Within ωB97M-V/SMD//B3LYP-D4 with no outer waters, Sn(H₂PO₄)(H₂O)₄⁺ (aq) (roughly square pyramidal, singlet, ligand bound by 1 phosphoryl O, protonated at phosphoryl O ×2; ligand, in any protonation state: phosphate) is found to have a Wiberg bond order from Sn to the ligand's phosphoryl O of 0.45, a lowest Wiberg bond order from Sn to water of 0.23 and a highest Wiberg bond order from Sn to water of 0.25.